Calculated properties

| crystal | space group | system | theory | remark | result |
|---|---|---|---|---|---|
| MgPbSe$_{2}$ | No. 160 | - | r2SCAN meta-GGA | - | CBM effective mass 0.38 m_0 |
| (100)-oriented BaBiS$_{2}$F surface | No. 129 | thickness t = 4.2 Å | r2SCAN meta-GGA | - | IP 5.88 eV |
| (010)-oriented Cs$_{2}$Pb$_{2}$STe$_{2}$ surface | No. 12 | thickness t = 13.1 Å | GAM | doubtful: it includes the strain energy of another functional's geometry | E$_{surf}$ 0.19 J/m^2 |
| ordered MgSe$_{0.5}$Te$_{0.5}$ | No. 122 | - | MACE-MPA-0 (machine-learned potential) | - | ΔH$_{f}$ -1.07 eV atom⁻¹ |
| TiNb2C2 | C2/c | (110) surface, 13.3 Å film | r2SCAN meta-GGA | - | ⟨d$_{NN}$⟩ 2.095 Å; slab thickness d between the centres of the outermost atoms 12.04 Å; minimum distance between any two atoms 2.048 Å |
| Y$_{5}$N | No. 166 | substitutional O on the N site, site fraction 1/4 | DFT (PBEsol) | - | DOS near E$_{F}$ (about ±0.4 eV) 1.065 states/eV per atom |
| Ti$_{2}$AlN MAX phase | - | substitutional Cl on the N site, site fraction 1/8 | BLYP | - | DOS near E$_{F}$ (about ±0.4 eV) 0.482 states/eV per atom |
| Co$_{2}$IrCu$_{2}$Al$_{3}$ | No. 25 | - | DFT (PBEsol) | - | lattice constant a 2.885 Å; lattice parameter b 4.044 Å; unit-cell parameter c 8.282 Å; mass per unit volume 8.905 g/cm^3; ⟨d$_{NN}$⟩ 2.467 Å; avg. distance from Ir to its 12 NNs 2.638 Å |
| (110)-oriented Sc$_{5}$PdNi$_{4}$ surface | No. 123 | thickness t = 8.9 Å | DFT (PBEsol) | - | E$_{surf}$ 1.39 J/m^2 |
| (110)-oriented Fe$_{2}$IrAl$_{3}$ surface | No. 123 | thickness t = 8.2 Å | HSE06 hybrid DFT | - | total magnetic moment per atom 0.88 μ_B/atom |
| TiHf6Zr2 | Amm2 | - | r2SCAN meta-GGA | - | mass per unit volume 11.08 g/cm^3; ⟨d$_{NN}$⟩ 2.905 Å; lattice constant a 3.067 Å; lattice parameter b 14.84 Å; unit-cell parameter c 8.565 Å; avg. distance from Zr to its 11 NNs 3.113 Å |
| HfTi$_{4}$NbN$_{6}$ | No. 6 | neutral interstitial B, 24-atom supercell, referenced to the pure elements | DFT (PBEsol) | - | defect formation enthalpy ΔH$_{f}$ 5.59 eV |
| CaNd$_{2}$Ni$_{4}$Ga$_{2}$ | No. 12 | - | MACE-MPA-0 (machine-learned potential) | - | bulk modulus 76 GPa |
| Nb4MoGe3 | I4/mcm | - | HISS | - | DOS near E$_{F}$ (about ±0.4 eV) 0.445 states/eV per atom |
| scheelite YNbO$_{4}$ | - | substitutional Te on the Nb site, dopant: Te, 10% | r2SCAN meta-GGA | - | net spin magnetic moment per cell 1 μB; highest spin magnetic moment among all atomic sites 0.168 μB |
| (001)-oriented TiAs surface | No. 198 | thickness t = 12.5 Å | r2SCAN+SOC | - | workfunction 4.34 eV |
| ordered HfSnS$_{1.5}$Se$_{2.5}$ | No. 156 | neutral antisite Sn on the Hf sublattice (site 1 of 2), 36-atom supercell, referenced to the pure elements | PET-OMAD-S+D3(BJ) (machine-learned potential) | - | defect formation enthalpy ΔH$_{f}$ 3.49 eV |
| WVS2Se2 | P1 | - | vdW-DF-cx | - | DOS near E$_{F}$ (about ±0.4 eV) 0.540 states/eV per atom |
| MgZn$_{2}$S$_{2}$Se | No. 8 | substitutional Te on the S site (next to 1 Mg and 3 Zn), site fraction 1/12 | evGW@r2SCAN | - | theoretical max. energy gap near E$_{F}$ 3.709 eV; theoretical HOMO-LUMO gap 3.709 eV |
| BaMgAu$_{2}$ | No. 166 | - | MACE-MPA-0 (machine-learned potential) | - | cell volume per atom 27.6 Å³ per atom |
| LiAgHgBr$_{4}$ | No. 82 | - | r2SCAN+SOC | - | theoretical band-gap energy 2.03 eV |
| Fe4Pt5Ni4 | P-1 | neutral Ni-on-Pt antisite (next to 4 Fe and 8 Pt), 26-atom cell | HISS | doubtful: the cells may be in different spin or electronic states, so their differences needn't come from the stated change | DOS near E$_{F}$ (about ±0.4 eV) 0.253 states/eV per atom; DOS spin polarization near E$_{F}$ -11.22 %; net spin magnetic moment per cell 38.85 μB; highest spin magnetic moment among all atomic sites 3.672 μB |
| Sn$_{4}$PtS$_{2}$Se$_{8}$ | No. 156 | neutral missing Se atom (site 7 of 8), 45 atoms/cell | r2SCAN meta-GGA | - | net spin magnetic moment per cell 0.000 μB; highest spin magnetic moment among all atomic sites 0.000 μB |
| WMo | - | (111) film, about 7 Å thick | DFT (PBEsol) | - | workfunction 4.33 eV |
| Sc2TiAs3 | I4/mmm | - | DFT (PBEsol) | - | C$_{33}$ 248.1 GPa; C$_{44}$ 43.77 GPa; Poisson's ratio (Voigt–Reuss–Hill average) 0.248; speed of sound (longitudinal, polycrystalline) 5.897 km/s; transverse acoustic velocity v$_{T}$ in polycrystalline form 3.413 km/s; elastic Debye temperature θ$_{D}$ 424.6 K |
| AgZn$_{2}$AlSe$_{4}$ | No. 42 | - | r2SCAN meta-GGA | - | CBM effective mass 0.14 m_0 |
| Pt$_{4}$NiCu$_{11}$ | No. 69 | substitutional Mg on the Cu site (site 5 of 5), site fraction 1/22 | SevenNet-0 (machine-learned potential) | - | substitutional energy -1.00 eV |
| TiMo$_{3}$S$_{6}$Se$_{2}$ | No. 25 | neutral missing Se atom, 48-atom supercell, referenced to the pure elements | r2SCAN meta-GGA | doubtful: it includes the strain energy of another functional's geometry | defect formation enthalpy ΔH$_{f}$ 2.75 eV |
| TaNb$_{2}$W$_{2}$Mo | No. 38 | neutral missing Mo atom, 24-atom supercell, referenced to the pure elements | TM | doubtful: it includes the strain energy of another functional's geometry | defect formation enthalpy ΔH$_{f}$ 4.11 eV |
| NbMoCu$_{2}$Al$_{8}$ | No. 149 | neutral missing Cu atom (next to 9 Al and 3 Mo), 36 atoms/cell | v2-sregTM | - | DOS near E$_{F}$ (about ±0.4 eV) 0.564 states/eV per atom |
| TiAgCuAl$_{9}$ | No. 99 | substitutional Ga on the Al site (next to 8 Al, 2 Cu and 2 Ti), site fraction 1/36 | TM | - | DOS near E$_{F}$ (about ±0.4 eV) 0.409 states/eV per atom |
| (110)-oriented TaRu$_{2}$In surface | No. 225 | thickness t = 8.9 Å | WC | doubtful | DOS near E$_{F}$ (about ±0.2 eV) 0.621 states/eV per atom |